Calculated properties

compound  space group  system  method  remark  result
c-silicon  -  Al$_\text{Si}$-N$_\text{Si}$ complex, net spin 0 μB at charge 0 and 1 μB at charge -1  HISS  this method missed its lab check  (−1/0) defect level above the top of the valence band 1.18 eV; (−1/0) defect level below the bottom of the conduction band 0.24 eV
rhombohedral barium titanate  -  point defect Br$_\text{O}$  hybrid DFT (HSE06)  the host's gap is unsure; this method missed its lab check  (0/+1) defect level above the top of the valence band 3.96 eV; (0/+1) defect level below the bottom of the conduction band 0.20 eV
normal spinel magnesium aluminate  -  Bi on the Al site  G₀W₀@r²SCAN + r²SCAN relaxation energies  spin-orbit coupling matters here, and is left out; the host's gap may be too narrow; not converged with the cell's size; not checked against measurements  (0/+1) defect level above the top of the valence band 3.29 eV
α-alumina  -  point defect W$_\text{Al}$, net spin 2 μB at charge +1 and 3 μB at charge 0  hybrid DFT (HSE06)  a lower state was found  (0/+1) defect level above the top of the valence band 4.29 eV; (0/+1) defect level below the bottom of the conduction band 3.82 eV
4H-silicon carbide  #186  As$_\text{Si}$-N$_\text{i}$ complex, in its lowest form at each charge  hybrid DFT (HSE06)  its two charges lie on unlike sites or axes; not checked against measurements  (0/+1) defect level above the top of the valence band 1.57 eV; pressure coefficient of ε(+1/0) − E$_V$ -8 meV/GPa; pressure coefficient of the (+1/0) transition level relative to the conduction band, as depth below the CBM 10 meV/GPa
interstitial Ag atom in amorphous hydrogenated silicon nitride, a-SiN:H, containing 20 at.% H  -  mean over cells' lowest sites  DFT (r2SCAN)  not checked against measurements; the glass is a bond-switching model; the guest binds to a flaw of the glass in some cells; charge or spin leaves the guest in some cells; inside a band  (+1/+2) defect level above the top of the valence band -0.39 eV
hexagonal lanthanum oxide  #164  point defect N$_\text{O}$, net spin 2 μB at charge +3 and 1 μB at charge +2  hybrid DFT (HSE06)  one charge is never the lowest (negative U)  (+2/+3) defect level above the top of the valence band 1.60 eV; (+2/+3) defect level below the bottom of the conduction band 3.64 eV
beta-silicon nitride  -  Hf$_\text{Si}$-Mg$_\text{Si}$ complex, in its lowest form at each charge  DD-r²SCAN  its two charges lie on unlike sites or axes; not checked against measurements  (−1/0) defect level above the top of the valence band 1.09 eV; pressure coefficient of ε(0/-1) − E$_V$ 10 meV/GPa; pressure coefficient of the (0/-1) transition level relative to the conduction band, as depth below the CBM 5 meV/GPa
zinc-blende gallium antimonide  #216  point defect Ga$_\text{Sb}$, net spin 1 μB at charge -1 and 0 μB at charge -2  HISS  this method missed its lab check  (−2/−1) defect level above the top of the valence band 0.30 eV; (−2/−1) defect level below the bottom of the conduction band 0.78 eV
ordered Mg$_{0.25}$Zn$_{0.75}$Se  #215  point defect F$_\text{i}$, an ordered alloy  r²SCAN with HSE06 band edges  a lower state may be missing; the host's gap may be too narrow  (−1/+1) defect level above the top of the valence band 0.52 eV; (−1/+1) defect level below the bottom of the conduction band 2.12 eV
hafnon (hafnium silicate)  -  point defect F$_\text{O}$, net spin 1 μB at charge 0 and 0 μB at charge -1  hybrid DFT (HSE06)  one charge is never the lowest (negative U)  (−1/0) defect level above the top of the valence band 4.74 eV; (−1/0) defect level below the bottom of the conduction band 2.50 eV
monoclinic zirconia  -  point defect Cl$_\text{O}$, on the O site with 3 Zr neighbours at a mean 2.09 Å, net spin 1 μB at charge 0 and 0 μB at charge -1  DFT (r2SCAN)  one charge would lose its carrier to a band; this method missed its lab check  (−1/0) defect level above the top of the valence band 4.21 eV; (−1/0) defect level below the bottom of the conduction band -0.06 eV
Si substituting for Sn in free-standing monolayer SnO  -  -  hybrid DFT (HSE06)  the same atoms are lower as another defect; such values missed their lab check  (0/+1) defect level above the top of the valence band 1.98 eV; (0/+1) defect level below the bottom of the conduction band 2.01 eV; Fermi-level position of the +1/0 charge-state transition, with the vacuum level as zero -4.12 eV; (−1/0) defect level above the top of the valence band 3.28 eV; (−1/0) defect level below the bottom of the conduction band 0.71 eV; Fermi-level position of the 0/-1 charge-state transition, with the vacuum level as zero -2.82 eV
ordered Ga$_{0.5}$Al$_{0.5}$Sb  #115  point defect As$_\text{Ga}$, an ordered alloy  DD-RSH-CAM  a charge may not be stable; spin-orbit coupling matters here, and is left out  (+1/+2) defect level above the top of the valence band 0.17 eV; (+1/+2) defect level below the bottom of the conduction band 1.00 eV
zinc-blende gallium arsenide  #216  Cu$_\text{Ga}$-N$_\text{As}$ complex, in its lowest form at each charge  hybrid DFT (HSE06)  -  (−2/−1) defect level above the top of the valence band 0.46 eV; pressure coefficient of ε(-1/-2) − E$_V$ 7 meV/GPa; pressure coefficient of the (-1/-2) transition level relative to the conduction band, as depth below the CBM 111 meV/GPa
Ga7AlAs8  F-43m  Br on As's site, an ordered alloy, on the 16e site with 4 Ga neighbours at a mean 2.46 Å  hybrid DFT (HSE06)  spin-orbit coupling matters here, and is left out; a less sure level; may be too deep  (+1/+2) defect level above the top of the valence band 1.36 eV; (+1/+2) defect level below the bottom of the conduction band 0.13 eV